Y₄CoTe in Pnma by r2SCAN → states at Fermi level with spin-orbit coupling 0.50 per eV per atom
CaAu₆Zn₄ in P6̄m2 by r2SCAN → states at Fermi level with spin-orbit coupling 0.37 per eV per atom